Calculations on La2CBr2 (R-3m, #166) with r2SCAN+rVV10 shifted to the HSE06 gap yield a long-wavelength limit of the optical refractive index n_∞ of 2.65, a high-frequency dielectric constant of 7.02, a refractive index at 589 nm of 2.46, a birefringence in the long-wavelength limit of 0.282, a birefringence value (Δn) at λ = 589 nm of 0.387 and a direct absorption edge (α = 1 μm⁻¹) of 1.11 eV.
Calculations on LiAuP2 (Cc) with r2SCAN shifted to the HSE06 gap yield a long-wavelength limit of the optical refractive index n_∞ of 3.65, a high-frequency dielectric constant of 13.3, a refractive index at 589 nm of 4.38, a birefringence in the long-wavelength limit of 0.354, a birefringence value (Δn) at λ = 589 nm of 0.432 and a direct absorption edge (α = 1 μm⁻¹) of 1.09 eV.
With r2SCAN+rVV10 shifted to the HSE06 gap, we obtain for Pm2CeCs2Se6 (C2/m, #12) a long-wavelength limit of the optical refractive index n_∞ of 2.28, a high-frequency dielectric constant of 5.21, a refractive index at 589 nm of 2.57, a birefringence in the long-wavelength limit of 0.212, a birefringence value (Δn) at λ = 589 nm of 0.428 and a direct absorption edge (α = 1 μm⁻¹) of 2.31 eV.
Calculations on C2H3N3O4SZn (P-1, #2) with r2SCAN+rVV10 shifted to the HSE06 gap yield a long-wavelength limit of the optical refractive index n_∞ of 1.65, a high-frequency dielectric constant of 2.74, a refractive index at 589 nm of 1.67, a birefringence in the long-wavelength limit of 0.123, a birefringence value (Δn) at λ = 589 nm of 0.129 and an Abbe number V_d of 59.
With r2SCAN shifted to the HSE06 gap, we obtain for LiAc2NbO6 (P21/c) a long-wavelength limit of the optical refractive index n_∞ of 2.09, a high-frequency dielectric constant of 4.36, a refractive index at 589 nm of 2.13, a birefringence in the long-wavelength limit of 0.017, a birefringence value (Δn) at λ = 589 nm of 0.018 and an Abbe number V_d of 35.
Calculations on C13H11BrN2O3S (P2_1, #4) with r2SCAN+rVV10 shifted to the HSE06 gap yield a long-wavelength limit of the optical refractive index n_∞ of 1.93, a high-frequency dielectric constant of 3.73, a refractive index at 589 nm of 2.07, a birefringence in the long-wavelength limit of 0.151, a birefringence value (Δn) at λ = 589 nm of 0.214 and an Abbe number V_d of 5.9.
With r2SCAN+rVV10 shifted to the HSE06 gap, we obtain for PuHo3Tl4S8 (R-3m, #166) a long-wavelength limit of the optical refractive index n_∞ of 2.45, a high-frequency dielectric constant of 6.01, a refractive index at 589 nm of 2.57, a birefringence in the long-wavelength limit of 0.029, a birefringence value (Δn) at λ = 589 nm of 0.027 and a direct absorption edge (α = 1 μm⁻¹) of 2.80 eV.
With r2SCAN+rVV10 shifted to the HSE06 gap, we obtain for YPm3Tl4S8 (R-3m, #166) a long-wavelength limit of the optical refractive index n_∞ of 2.58, a high-frequency dielectric constant of 6.65, a refractive index at 589 nm of 2.76, a birefringence in the long-wavelength limit of 0.050, a birefringence value (Δn) at λ = 589 nm of 0.064 and a direct absorption edge (α = 1 μm⁻¹) of 3.05 eV.
With r2SCAN+rVV10 shifted to the HSE06 gap, we obtain for AgTlKBr6 (C2, #5) a long-wavelength limit of the optical refractive index n_∞ of 2.17, a high-frequency dielectric constant of 4.69, a refractive index at 589 nm of 2.35, a birefringence in the long-wavelength limit of 0.380, a birefringence value (Δn) at λ = 589 nm of 0.742 and a direct absorption edge (α = 1 μm⁻¹) of 1.30 eV.
Calculations on TlRb4F5 (I4, #79) with r2SCAN shifted to the HSE06 gap yield a long-wavelength limit of the optical refractive index n_∞ of 1.56, a high-frequency dielectric constant of 2.44, a refractive index at 589 nm of 1.58, a birefringence in the long-wavelength limit of 0.005, a birefringence value (Δn) at λ = 589 nm of 0.006 and an Abbe number V_d of 41.
With r2SCAN+rVV10 shifted to the HSE06 gap, we obtain for VSbF10 (P-1) a long-wavelength limit of the optical refractive index n_∞ of 1.56, a high-frequency dielectric constant of 2.43, a refractive index at 589 nm of 1.58, a birefringence in the long-wavelength limit of 0.077, a birefringence value (Δn) at λ = 589 nm of 0.085 and an Abbe number V_d of 35.
Calculations on Sn2BaIF5 (Pmma, #51) with r2SCAN shifted to the HSE06 gap yield a long-wavelength limit of the optical refractive index n_∞ of 2.02, a high-frequency dielectric constant of 4.06, a refractive index at 589 nm of 2.11, a birefringence in the long-wavelength limit of 0.165, a birefringence value (Δn) at λ = 589 nm of 0.227 and an Abbe number V_d of 14.
Calculations on NaSO2 (P2/c, #13) with r2SCAN shifted to the HSE06 gap yield a long-wavelength limit of the optical refractive index n_∞ of 1.83, a high-frequency dielectric constant of 3.35, a refractive index at 589 nm of 1.93, a birefringence in the long-wavelength limit of 0.462, a birefringence value (Δn) at λ = 589 nm of 0.655 and a direct absorption edge (α = 1 μm⁻¹) of 3.47 eV.
With r2SCAN+rVV10 shifted to the HSE06 gap, we obtain for C14H19NO (Pc, #7) a long-wavelength limit of the optical refractive index n_∞ of 1.70, a high-frequency dielectric constant of 2.87, a refractive index at 589 nm of 1.72, a birefringence in the long-wavelength limit of 0.096, a birefringence value (Δn) at λ = 589 nm of 0.106 and an Abbe number V_d of 34.
Calculations on RhK4O4 (C2/m, #12) with r2SCAN shifted to the HSE06 gap yield a long-wavelength limit of the optical refractive index n_∞ of 1.92, a high-frequency dielectric constant of 3.69, a refractive index at 589 nm of 2.06, a birefringence in the long-wavelength limit of 0.408, a birefringence value (Δn) at λ = 589 nm of 0.552 and a direct absorption edge (α = 1 μm⁻¹) of 2.89 eV.
With r2SCAN+rVV10 shifted to the HSE06 gap, we obtain for C6H5AgN2S (P2_12_12_1, #19) a long-wavelength limit of the optical refractive index n_∞ of 1.85, a high-frequency dielectric constant of 3.40, a refractive index at 589 nm of 1.90, a birefringence in the long-wavelength limit of 0.362, a birefringence value (Δn) at λ = 589 nm of 0.403 and an Abbe number V_d of 23.
With r2SCAN shifted to the HSE06 gap, we obtain for CaRuO4 (P-1) a long-wavelength limit of the optical refractive index n_∞ of 2.32, a high-frequency dielectric constant of 5.38, a refractive index at 589 nm of 2.53, a birefringence in the long-wavelength limit of 0.153, a birefringence value (Δn) at λ = 589 nm of 0.245 and a direct absorption edge (α = 1 μm⁻¹) of 2.34 eV.
Calculations on C13H13BrO3S (P-1, #2) with r2SCAN+rVV10 shifted to the HSE06 gap yield a long-wavelength limit of the optical refractive index n_∞ of 1.77, a high-frequency dielectric constant of 3.12, a refractive index at 589 nm of 1.81, a birefringence in the long-wavelength limit of 0.290, a birefringence value (Δn) at λ = 589 nm of 0.339 and an Abbe number V_d of 24.
With r2SCAN+rVV10 shifted to the HSE06 gap, we obtain for AlYSe3 (Pm, #6) a long-wavelength limit of the optical refractive index n_∞ of 2.39, a high-frequency dielectric constant of 5.73, a refractive index at 589 nm of 2.57, a birefringence in the long-wavelength limit of 0.122, a birefringence value (Δn) at λ = 589 nm of 0.194 and a direct absorption edge (α = 1 μm⁻¹) of 2.56 eV.
With r2SCAN+rVV10 shifted to the HSE06 gap, we obtain for strontium bismuth tantalate (Cmc2_1, #36) a long-wavelength limit of the optical refractive index n_∞ of 2.07, a high-frequency dielectric constant of 4.28, a refractive index at 589 nm of 2.13, a birefringence in the long-wavelength limit of 0.033, a birefringence value (Δn) at λ = 589 nm of 0.035 and an Abbe number V_d of 23. In the lab, SrBi2Ta2O9 (Cmc21) shows an electronic permittivity of 5.3. In the lab, SrBi2Ta2O9 (Cmc21) shows a refractive index of 2.25 (film, at 1064 nm).
Calculations on Cs2Ce(PO4)2 (P-3m1) with r2SCAN shifted to the HSE06 gap yield a long-wavelength limit of the optical refractive index n_∞ of 1.68, a high-frequency dielectric constant of 2.83, a refractive index at 589 nm of 1.75, a birefringence in the long-wavelength limit of 0.017, a birefringence value (Δn) at λ = 589 nm of 0.026 and an Abbe number V_d of 11.
With r2SCAN+rVV10 shifted to the HSE06 gap, we obtain for K3P11 (Pbcn, #60) a long-wavelength limit of the optical refractive index n_∞ of 2.42, a high-frequency dielectric constant of 5.86, a refractive index at 589 nm of 2.60, a birefringence in the long-wavelength limit of 0.163, a birefringence value (Δn) at λ = 589 nm of 0.204 and a direct absorption edge (α = 1 μm⁻¹) of 2.80 eV.
Calculations on MgGe2O5 (C2/c, #15) with r2SCAN shifted to the HSE06 gap yield a long-wavelength limit of the optical refractive index n_∞ of 1.81, a high-frequency dielectric constant of 3.27, a refractive index at 589 nm of 1.83, a birefringence in the long-wavelength limit of 0.028, a birefringence value (Δn) at λ = 589 nm of 0.030 and an Abbe number V_d of 50.
With r2SCAN+U shifted to the HSE06 gap, we obtain for Pu2NiRb3O9 (P-3m1, #164) a long-wavelength limit of the optical refractive index n_∞ of 3.03, a high-frequency dielectric constant of 9.20, a refractive index at 589 nm of 2.96, a birefringence in the long-wavelength limit of 0.929, a birefringence value (Δn) at λ = 589 nm of 0.049 and a direct absorption edge (α = 1 μm⁻¹) of 0.51 eV.
With r2SCAN shifted to the HSE06 gap, we obtain for OsAlSr2O6 (Fm-3m, #225) a long-wavelength limit of the optical refractive index n_∞ of 2.25, a high-frequency dielectric constant of 5.07, a refractive index at 589 nm of 2.47, a direct absorption edge (α = 1 μm⁻¹) of 2.73 eV, a theoretical onset–gap separation (E_onset − E_gap) of 1.00 eV and a direct absorption edge (α = 10 μm⁻¹) of 2.82 eV.
Calculations on ScAg3Y2S6 (C2/m, #12) with r2SCAN shifted to the HSE06 gap yield a long-wavelength limit of the optical refractive index n_∞ of 2.48, a high-frequency dielectric constant of 6.17, a refractive index at 589 nm of 2.64, a birefringence in the long-wavelength limit of 0.150, a birefringence value (Δn) at λ = 589 nm of 0.177 and a direct absorption edge (α = 1 μm⁻¹) of 2.99 eV.
Calculations on BaP2TeO8 (R32, #155) with r2SCAN shifted to the HSE06 gap + spin-orbit coupling yield a long-wavelength limit of the optical refractive index n_∞ of 1.92, a high-frequency dielectric constant of 3.68, a refractive index at 589 nm of 1.97, a birefringence in the long-wavelength limit of 0.049, a birefringence value (Δn) at λ = 589 nm of 0.043 and an Abbe number V_d of 21.
With r2SCAN shifted to the HSE06 gap, we obtain for thortveitite-type copper pyroarsenate a long-wavelength limit of the optical refractive index n_∞ of 1.91, a high-frequency dielectric constant of 3.64, a refractive index at 589 nm of 1.96, a birefringence in the long-wavelength limit of 0.099, a birefringence value (Δn) at λ = 589 nm of 0.119 and an Abbe number V_d of 22.
With r2SCAN+U shifted to the HSE06 gap, we obtain for Cr4InLiO8 (F-43m, #216) a long-wavelength limit of the optical refractive index n_∞ of 2.04, a high-frequency dielectric constant of 4.18, a refractive index at 589 nm of 2.09, an Abbe number V_d of 30, a direct absorption edge (α = 1 μm⁻¹) of 4.35 eV and a theoretical onset–gap separation (E_onset − E_gap) of 0.25 eV.
With r2SCAN+rVV10 shifted to the HSE06 gap, we obtain for Ca8AsP3Br4 (R-3m, #166) a long-wavelength limit of the optical refractive index n_∞ of 2.31, a high-frequency dielectric constant of 5.34, a refractive index at 589 nm of 2.54, a birefringence in the long-wavelength limit of 0.041, a birefringence value (Δn) at λ = 589 nm of 0.116 and a direct absorption edge (α = 1 μm⁻¹) of 2.56 eV.
Calculations on CrGaIn2Br6 (R-3, #148) with r2SCAN+U+rVV10 shifted to the HSE06 gap yield a long-wavelength limit of the optical refractive index n_∞ of 2.56, a high-frequency dielectric constant of 6.57, a refractive index at 589 nm of 2.93, a birefringence in the long-wavelength limit of 0.097, a birefringence value (Δn) at λ = 589 nm of 2.416 and a direct absorption edge (α = 1 μm⁻¹) of 1.60 eV.
Calculations on C20H12Cd3N2O12 (P-1) with r2SCAN+rVV10 shifted to the HSE06 gap yield a long-wavelength limit of the optical refractive index n_∞ of 1.85, a high-frequency dielectric constant of 3.41, a refractive index at 589 nm of 1.90, a birefringence in the long-wavelength limit of 0.358, a birefringence value (Δn) at λ = 589 nm of 0.408 and an Abbe number V_d of 20.